Formula; Symmetry; Case; Theory; Remark; Result
bare Ru(0001); -; "N atom (in C8H20N2Si; bonded to H, C and Si) of reacted SiH2(NHtBu)2 (split into C8H21N2Si (on Ru) and H (on Ru)), coverage 0.63 per nm²"; PBEsol ΔSCF on r2SCAN+rVV10 geometries; "not checked against measurements; other products may be lower"; core-level N 1s binding-energy shift (relative to N bonded to H, C and Si in gaseous SiH2(NHtBu)2, after adding the adsorbate-free surface's work function) -0.56 eV
nickel disilicide; Fm-3m; random distribution of interstitial hydrogen, 12.1 per 100 lattice sites; PBEsol; "many defects may have changed form on relaxing; not fully relaxed"; "theoretical density 4.75 g/cm^3; volume dilatation referred to a perfect lattice of as many sites (uncertain by no less than 0.5 percentage points) 2.7 %"